Relaxed structures from a DFT study of S on O's site in HfO2 (P21/c); on the O site with 3 Hf at 2.04 to 2.14 Å

They can include metastable forms, forms that only their symmetry keeps from distorting, and reference structures, such as a clean host or a free molecule. Many lattices were held, and may come from another functional. Learned potentials proposed many of the starting structures, and made any amorphous part.

A supercell with the defect (48 Hf, 95 O and 1 S atoms, charge +4), relaxed in r2SCAN:
144
Lattice="-4.2489 10.3633 -5.2169 4.2489 10.3633 5.2169 11.0918 -5.1816 -5.2374" pbc="T T T"
Hf 7.655 5.285 -9.043
O 6.314 6.459 -7.873
O 6.681 3.861 -7.759
O 6.551 9.075 -7.695
S 9.032 7.833 -7.58
O 8.511 11.231 -7.082
O 8.497 0.901 -7.046
O 3.382 6.073 -7.046
Hf 5.042 4.923 -6.753
Hf 4.997 10.19 -6.737
Hf 7.312 2.393 -6.329
Hf 2.176 7.557 -6.324
Hf 6.95 7.645 -6.199
O 8.946 8.694 -6.136
O 9.021 -1.719 -6.019
O 3.884 3.454 -6.032
O 9 3.614 -6.017
O 3.897 8.645 -6.009
O -1.227 8.727 -5.945
O 5.748 1.258 -5.378
O 10.818 6.447 -5.434
O 0.663 11.639 -5.383
O 10.865 -3.926 -5.342
O 10.825 1.277 -5.338
O 5.604 6.416 -5.294
O 0.583 6.464 -5.329
O 5.738 11.614 -5.336
O 10.898 11.671 -5.344
O 6.215 3.927 -5.147
O 1.11 9.119 -5.117
O 6.146 9.101 -5.057
O 8.104 6.756 -4.739
O 8.06 1.739 -4.461
O 8.069 12.034 -4.458
O 2.971 12.068 -4.465
O 2.886 6.894 -4.414
O -2.161 12.062 -4.316
Hf 4.643 2.793 -4.157
Hf 9.738 2.854 -4.153
Hf -0.278 13.06 -4.224
Hf 9.735 -2.365 -4.148
Hf 9.792 7.942 -4.135
Hf -0.443 7.985 -4.122
Hf 4.571 7.956 -4.061
Hf 4.672 13.175 -4.133
Hf 9.729 13.152 -4.147
Hf 6.858 0.226 -3.757
Hf 11.837 0.275 -3.711
Hf 1.745 5.368 -3.704
Hf 6.865 5.381 -3.719
Hf 12.01 5.39 -3.711
Hf 1.848 10.563 -3.742
Hf 6.855 10.582 -3.679
Hf 12.003 10.587 -3.697
Hf 6.86 15.761 -3.711
O 8.553 9.394 -3.48
O 8.567 -0.859 -3.442
O 3.458 4.265 -3.396
O 8.561 4.3 -3.4
O 3.482 9.47 -3.364
O 3.461 14.639 -3.395
O 8.59 14.662 -3.422
O -1.672 9.601 -3.274
O -1.913 14.353 -3.259
O 5.298 1.338 -2.76
O 10.422 6.52 -2.775
O 0.321 11.598 -2.778
O 10.42 11.695 -2.755
O 10.389 1.372 -2.728
O 0.192 6.487 -2.711
O 5.306 6.501 -2.713
O 5.297 11.693 -2.715
O 5.302 16.877 -2.731
O 0.591 14.221 -2.552
O 5.799 -1.326 -2.522
O 0.671 3.831 -2.481
O 5.808 3.863 -2.534
O 10.898 3.867 -2.523
O 0.728 8.954 -2.501
O 5.787 9.028 -2.478
O 10.904 9.022 -2.534
O 5.793 14.214 -2.504
O 7.603 0.906 -1.867
O 7.682 6.155 -1.928
O 7.639 11.246 -1.854
O 2.514 0.914 -1.783
O 2.532 6.031 -1.834
O 12.733 6.058 -1.844
O 2.537 11.237 -1.797
O 2.506 16.44 -1.826
Hf 4.24 -0.206 -1.556
Hf 9.34 10.142 -1.555
Hf -0.9 4.966 -1.522
Hf 4.237 4.959 -1.536
Hf 9.342 4.982 -1.541
Hf -0.66 10.044 -1.506
Hf 4.236 10.14 -1.483
Hf 4.23 15.332 -1.525
Hf -0.788 15.521 -1.487
Hf 1.32 2.4 -1.08
Hf 6.481 2.411 -1.147
Hf 11.544 2.387 -1.099
Hf 1.374 7.471 -1.076
Hf 6.455 7.565 -1.098
Hf 11.557 7.561 -1.105
Hf 1.362 12.741 -1.124
Hf 6.424 12.721 -1.095
Hf 1.394 17.958 -1.094
O 8.162 3.509 -0.804
O 13.266 3.455 -0.822
O 3.042 8.617 -0.785
O 8.147 8.685 -0.794
O 3.011 13.863 -0.793
O 3.031 3.501 -0.703
O 4.891 6.427 -0.113
O 10.003 6.442 -0.135
O 4.859 11.623 -0.097
O 0.227 3.937 0.141
O 5.412 3.919 0.079
O 10.49 3.914 0.098
O 0.303 9.079 0.109
O 5.357 9.102 0.129
O 10.479 9.104 0.077
O 0.154 14.308 0.087
O 5.339 14.283 0.105
O 0.224 19.463 0.078
O 2.126 6.746 0.791
O 7.229 6.863 0.758
O 12.326 6.874 0.783
O 7.196 12.043 0.774
O 2.036 12.097 0.781
O 2.078 17.304 0.825
Hf 3.802 7.976 1.071
Hf 8.913 7.998 1.068
Hf 3.78 13.161 1.088
Hf 6.05 5.401 1.493
Hf 6.006 10.582 1.532
O 2.601 9.459 1.801
O 7.695 9.45 1.842
O 2.597 14.662 1.821
O 4.432 6.489 2.485
O 4.429 11.689 2.503
O 4.921 9.012 2.718
Hf 3.343 10.144 3.666
